DFT results

compound & space group & case & theory & remark & result \\
\hline
platinum dialuminide & Fm-3m & B interstitial (B$_{\mathrm{i}}$), most stable site, B replaces Pt and kicks it off its lattice site, B bonded to 8 Al, displaced Pt off-lattice, B from B$_{2}$H$_{6}$ releasing H$_{2}$ & PBEsol on rescaled r2SCAN geometries & not checked against measurements; the lowest interstitial has a host atom off its site, which may take a high barrier to reach; in the undisturbed crystal it would dissolve less, bind to vacancies much more strongly and perhaps move faster & solution energy without ZPE correction 1.34 eV; E$_{sol}$ incl. r2SCAN ZPE 0.97 eV \\
amorphous InGaZnO_x (In/Ga/Zn molar ratio 2/1/1) & - & Ga atom (bonded to 4 O; 3.72 Å from the defect) at interstitial H (charge -1; as a hydroxyl; nearest metals Zn at 2.6 Å, In at 2.7 Å, In at 3.0 Å, In at 3.1 Å and In at 3.1 Å) & HSE06 on r2SCAN geometries & such values missed their lab check; a learned potential made the glass; metals trap two of the electrons, and in HSE06 such forms are almost never as stable as charge +1; includes a lasting rearrangement of the glass; the sign means little, as η is near 1 & ⁷¹Ga quadrupole coupling constant (C_Q) -11.4 MHz \\
amorphous In-Ga oxide (In:Ga = 3:1) & - & In atom (neighbours O at 2.09, 2.10, 2.11, 2.14, 2.19 and 2.63 Å; nearest metal In at 3.22 Å; 3.15 Å from the defect) at interstitial H (charge +1; as a hydroxyl; nearest metals Ga at 2.5 Å, In at 2.5 Å, In at 2.6 Å, In at 2.6 Å and In at 3.1 Å) & LAK ΔSCF on r2SCAN geometries & not checked against measurements; a learned potential made the glass; without the cell's charged background, about 0.2 eV higher per unit of positive charge & In 3d core-level shift (CLS) from the mean In binding energy in the pristine film 0.04 eV \\
polar-face nitrided SiO$_{2}$/4H-SiC interface with a C adatom dangling bond over a second-layer C, backed by three Si & - & 0.5 Å into the amorphous SiO2 from interface 1, the Si face, (0001), of 4H-SiC against nitrided SiO2, total charge 0, reaction: C-H → bare C + H in a nearby bond & HISS & one path at one site in one model; the climb out of an intermediate well exceeds this barrier; more than one step, with one saddle converged; a lower spin state wasn't relaxed; the same calculation in HSE06 missed its lab check & E$_{TS}$ − E$_{FS}$ 0.58 eV \\
amorphous In-Zn-O with In:Zn = 1:2 & - & O atom (bonded to 1 In and 3 Zn; 3.37 Å from the defect) at an O vacancy holding two H (charge 0; as two H on metals; the missing O was bonded to 2 In and 1 Zn; nearest metals Zn at 1.8 Å, In at 1.9 Å, In at 2.4 Å, In at 3.1 Å and Zn at 3.6 Å) & r2SCAN meta-GGA & not checked against measurements; a learned potential made the glass; with the core hole its sign may differ & O 1s XPS binding energy shift (initial-state approximation) referenced to the mean of all O sites in the defect-free film 0.39 eV; O 1s binding energy shift in the initial-state approximation, relative to the same atom without the defect -0.02 eV \\
aqueous cleavage of the Si-O bond of Si(OH)3-OC(O)CH3 (a cluster model of deposited SiO2) by water (helped by H3PO4) & - & associative pathway, 3 additional explicit waters, etchant concentration 1 mol/L & r2SCAN-D4/SMD//B3LYP-D4 & this method missed its lab check & G$_{rel}$ of the reactant complex (RC) at 25 °C, with the infinitely separated reactants set to zero 3.9 kJ mol⁻¹; G$_{rel}$ of the 1st intermediate (adduct, T = 25 °C, referenced to separated reactants) 29.6 kJ mol⁻¹; ΔG of the second intermediate vs. separated reactants (adduct, 25 °C) 23.3 kJ mol⁻¹; Gibbs free energy change from the isolated reactants to transition state 3 (silicon–oxygen bond scission) at 25 °C 35.7 kJ mol⁻¹; G$_{rel}$ of the product complex (25 °C, reference: infinitely separated reactants) -15.4 kJ mol⁻¹ \\
I-loss step SiIN(C(CH$_{3}$)(NCH$_{3}$))(CH$_{3}$)* → SiN(C(CH$_{3}$)(NCH$_{3}$))(CH$_{3}$)* + I* on the mixed Ni/Si-terminated NiSi(010) slab (axes b < a < c) & - & - & harmonic transition-state theory on optB88-vdW//rev-vdW-DF2 & the same calculation in rev-vdW-DF2 missed its lab check on barriers & log₁₀ of the forward rate constant k$_{f}$ (s⁻¹) at 200 °C 11.1; log₁₀ of the forward rate constant k$_{f}$ (s⁻¹) at 300 °C 11.3; log₁₀ of the forward rate constant k$_{f}$ (s⁻¹) at 400 °C 11.4; lg(k$_{rev}$/s⁻¹) at 300 °C, site-normalised, unit coverages 9.7 \\
β-Si$_{3}$N$_{4}$(10-10) (4.5 NH$_{2}$ nm⁻², 4.5 NH nm⁻²) covered with 6.0 nm⁻² of adsorbed HCl & - & removal of one surface atom as SiCl4(g), periodic surface cell, 1.32 nm² in area & HSE06//r2SCAN+rVV10 & not checked against measurements; an upper bound & energy required for removal at the least strongly held site found, any ligands being taken from the surface 2.54 eV \\
amorphous Ga$_{2}$O$_{3}$ & - & Ga atom (bonded to 5 O; 3.88 Å from the defect) at an O vacancy holding two H (charge +2; as one H on metal and a hydroxyl; the missing O was bonded to 3 Ga; nearest metals Ga at 1.8 Å, Ga at 1.8 Å, Ga at 2.3 Å, Ga at 2.9 Å and Ga at 3.3 Å) & LAK on r2SCAN geometries & such values missed their lab check; a learned potential made the glass & ⁷¹Ga quadrupole coupling constant (C_Q) -31.2 MHz \\
S diffusing along the Σ7 (321) grain boundary with symmetric tilt about [-111] in face-centred cubic Ir & - & - & DFT (PBEsol) & the same calculation in r2SCAN missed its lab check & E$_{segr}$ vs the solute in its ground-state site in bulk Ir (<0 = bound) -2.03 eV \\
amorphous InGaZnO_x (In/Ga/Zn molar ratio 1/3/6) & - & In atom (bonded to 5 O and 1 H; to 6 O without the defect; 2.30 Å from the defect) at an O vacancy holding one H (charge +1; as H on metal; the missing O was bonded to 3 In and 1 Zn; nearest metals In at 2.2 Å, In at 2.5 Å, Zn at 2.5 Å, In at 2.5 Å and In at 3.0 Å) & HSE06 on r2SCAN geometries & such values missed their lab check, which had only other elements; a learned potential made the glass; the sign means little, as η is near 1 & C_Q (e²qQ/h) of ¹¹⁵In 198 MHz \\
a 5-layer stack of MoSe2 in AbA BcB CaC AbA CaC stacking & - & sites lettered from the bottom, anions in capitals & rev-vdW-DF2 & not checked against measurements; sensitive to the choice of valence shells & interlayer binding energy E$_{b}$ per interface 22.61 meV/Å^2 \\
CH$_{3}$OH adsorbed on CO-precovered Rh(211) with 9.4 CO per nm² & - & slab area 1.07 × 10⁻¹⁴ cm² per cell & rev-vdW-DF2 & this method missed its lab check on clean surfaces & adsorption energy ΔE$_{ads}$ (exothermic negative) -0.76 eV; E$_{ads}$ − E$_{ads}$(clean surface), positive if weaker 0.06 eV \\
MgZnO$_{2}$:F (space group Pmc2₁) with F substituting 6.25% of O, [F_O] = 2.6×10²¹ cm⁻³ & - & ordered alloy, periodic array of neutral dopants, site beside 2 Mg and 2 Zn, at the undoped r2SCAN lattice, site symmetry m, no spin-orbit coupling & HSE06 on r2SCAN geometries & not checked against measurements; another form is close in energy, and other methods may prefer it & penetration of the Fermi level into the conduction band 1.644 eV \\
H/Si$_{0.5}$Ge$_{0.5}$(100)-(2×1) at a coverage of one H on each dimer atom & - & etch step (*Ge)SiH3 + *Ge-H → *Ge + *Ge + SiH4(g) (SiH4 leaving, with a neighbour's H; once the site has reacted with 2 H2), Si center with bond distances of 1.48, 1.48 and 1.49 Å to H and 2.39 Å to Ge before reaction, 2.39 Å bond cleaved, 1.22 nm² simulation cell & r2SCAN+rVV10 & may include the relief of strain in an etched pit; one random arrangement of the alloy & outward surface dipole change per cell from before to after the step, with any gas-phase product removed -0.02 e Å \\
fluorinated rutile GeO$_{2}$(110) with 5.6 terminal F/nm² and 5.6 bridging F/nm², plus 1.9 adsorbed HF/nm² & - & removal of one surface atom as GeF4(g), periodic surface cell, 1.07 nm² in area & HSE06//r2SCAN+rVV10 & not checked against measurements; an upper bound; sensitive to the slab's thickness & energy required for removal at the least strongly held site found, any ligands being taken from the surface 1.58 eV \\
zirconium oxide & P4$_{2}$/nmc & Fe interstitial (Fe$_{\mathrm{i}}$) & r2SCAN meta-GGA & a lower state may be missing & number of singly occupied orbitals in the -1 charge state 1 \\
monoclinic HfO2 & P21/c & Nb on Hf's site next to interstitial H, charge -1, spin 1/2, about C1 symmetry, nucleus: H with 1 Nb at 1.76 Å and 1 Hf at 2.26 Å, part of the defect, 1.76 Å from the atom with the most spin & HSE06 hybrid DFT & - & smallest-magnitude principal value of the ¹H hyperfine tensor -25.0 MHz; ¹H A-tensor principal component of second-largest magnitude -51.7 MHz; ¹H HFC A$_{zz}$ (principal value of largest magnitude) -53.4 MHz \\
amorphous InGaZnO_x (In/Ga/Zn molar ratio 1/4/1) & - & O atom (bonded to 1 In and 2 Ga; 3.73 Å from the defect) at interstitial H (charge -1; as a hydroxyl; nearest metals Ga at 2.4 Å, Zn at 2.5 Å, Ga at 2.8 Å, In at 2.8 Å and Zn at 3.0 Å) & HSE06 on r2SCAN geometries & such values missed their lab check; a learned potential made the glass; metals trap two of the electrons, and in HSE06 such forms are almost never as stable as charge +1 & ¹⁷O C_Q 5.48 MHz \\
sapphire (aluminium oxide) & - & Au substituting for Al (AuAl), total spin moment of 1 μB in the +1 charge state and 2 μB in the 0 charge state & DD-r2SCAN & such values missed their lab check & Franck–Condon relaxation energy in charge state +1 after a vertical transition from charge state 0 1.43 eV; mean number of phonons emitted (Huang–Rhys factor) on relaxing in charge state +1 from the charge 0 geometry 23; effective vibrational energy ħΩ of the charge +1 state along the +1/0 configuration coordinate 54 meV; Franck–Condon relaxation energy in charge state 0 after a vertical transition from charge state +1 1.59 eV; mean number of phonons emitted (Huang–Rhys factor) on relaxing in charge state 0 from the charge +1 geometry 27; effective vibrational energy ħΩ of the charge 0 state along the +1/0 configuration coordinate 52 meV \\
(0001) face of ruthenium with 25% of its hcp hollows filled by oxygen in a 2×2 superstructure & - & surface Ru atom (bonded to O and 9 Ru, and to Mo of the adsorbate; 1.3 Å below the adsorbate-free surface's top heavy atom) beside intact adsorbed Mo(NtBu)2(NMe2)2, adsorption density 0.57 nm⁻² & PBEsol ΔSCF on r2SCAN+rVV10 geometries & its lab check passed, but had no case like this & Ru 3d5/2 BE (vs. E$_{F}$, one-point calibration to experiment) 279.79 eV; XPS chemical shift of Ru 3d5/2 from the substrate component -0.21 eV \\
amorphous In-Ga-O with In:Ga = 2:1 & - & O atom (neighbours Ga at 1.80 Å (which has 4 O), In at 2.07 Å (5 O), In at 2.32 Å (5 O)), melt-quench model no. 3, without defects, 1 eV smearing, energy calibration from the experimental ZnO peak position & r2SCAN with half a core hole & such values missed their lab check; a learned potential made the glass & E$_{onset}$ (O K-edge, σ = 0.25 Mb) 531.43 eV; intensity-weighted mean energy of the O K-edge absorption (528–548 eV) 538.91 eV; O K-edge NEXAFS peak position (1st of 3) 533.9 eV; hν at the 2nd of 3 O K-edge absorption maxima 539.5 eV; energy of the 3rd of 3 peaks in the O K-edge XAS spectrum 545.6 eV \\
nickel monoaluminide & Pm-3m & Ir dissolved, element-rich limits at μ$_{i}$ = μ$_{i}$(pure element) or where a vacancy formation energy reaches zero, other compounds neglected & optB86b-vdW on r2SCAN geometries & the same calculation in r2SCAN missed its lab check & Ni-rich equilibrium activation enthalpy of diffusion via V_Ni, with its most stable site as the zero of energy 4.27 eV; equilibrium E$_{a}$ for Ni-vacancy-assisted diffusion from the ground-state site, Al-rich 3.21 eV \\
amorphous Ga-Zn oxide (Ga:Zn = 1:5) & - & Zn atom (with a share of the trapped electrons; neighbours O at 1.99, 2.05 and 2.17 Å; nearest metal Zn at 2.42 Å; 4.03 Å from the defect) at interstitial H (charge -1; as a hydroxyl; nearest metals Zn at 2.5 Å, Zn at 2.5 Å, Zn at 3.3 Å, Zn at 3.4 Å and Zn at 3.6 Å) & HSE06 ΔSCF on r2SCAN geometries & not checked against measurements; a learned potential made the glass; it may ionize in a larger cell; metals trap two of the electrons, and in HSE06 such forms are almost never as stable as charge +1; without the cell's charged background, about 0.2 eV higher per unit of positive charge & Zn 2p core-level shift (CLS) from the mean Zn binding energy in the pristine film -0.47 eV \\